First-principles data

- Ca2MnO3 in No. 164: DFT-PBEsol conduction-band effective mass 0.71 mₑ
- In2Al2NP3 in No. 25, [010] axis strained uniaxially by +3%: HISS computed band-gap energy 1.17 eV
- In3Al2SbAs4 in R3m: DFT-PBEsol ΔEf -0.21 eV per atom
- ZrIn2Ga in No. 139: DFT-r2SCAN cell parameter a 4.106 Å, unit cell dimension c 9.786 Å, ρ 7.862 g/cm3, mean NN distance 2.903 Å
- CaAg2Se2 in P-3m1: vdW-DF-C09 ΔEf -0.89 eV per atom
- SrCa2Zr3N6 in No. 12: DFT-r2SCAN (remark: doubtful) conduction-band effective mass 0.30 mₑ
- K2TeS2 in No. 36: HISS bulk modulus K 19 GPa
- In2GaPSb2 in No. 8: DFT-PBEsol V/N 29.2 Å3/atom
- bismuthinite (Bi2S3), strained +2.4% in shear between [010] and [100]: r²SCAN+D3(BJ) strain-induced change in total energy 0.310 meV atom⁻¹, shear stress τ 0.165 GPa
- Be5Pt in No. 216, (001) biaxial strain, ε = -3.6%: AM05 (remark: doubtful: the gap is so narrow that the bands may be crossed or inverted) computed band-gap energy 0.04 eV
- BaAl2PtAu in No. 107: DFT-PBEsol near-Fermi-level density of states (DOS, window half-width ≈ 0.2 eV) 0.609 states/eV per atom, polarization-averaged intraband plasma energy 5.192 eV, ab-plane unscreened plasma frequency 5.858 eV, Drude plasma energy ħω_p along the c axis 3.499 eV, orientation-averaged ρλ product 11.53 10⁻¹⁶ Ω m², basal-plane ρλ 9.207 10⁻¹⁶ Ω m²
- D019 Ti3Sn in No. 194: GAM ΔEf -0.34 eV per atom
- Pt3Te2 in No. 155: DFT-HSE06 computed band-gap energy 0.00 eV
- AlTiZnGa in No. 47: DFT-HSE06 polycrystalline transverse sound velocity 3.771 km/s, θD from the mean sound velocity 502.8 K
- InAl3N2As2 in No. 156: PET-MAD-S 1.6 (machine-learned potential) (remark: without LO-TO splitting) ω_max(Γ) 701 cm-1
- ZnTiPt6 in No. 123: DFT-r2SCAN V/N 14.9 Å3/atom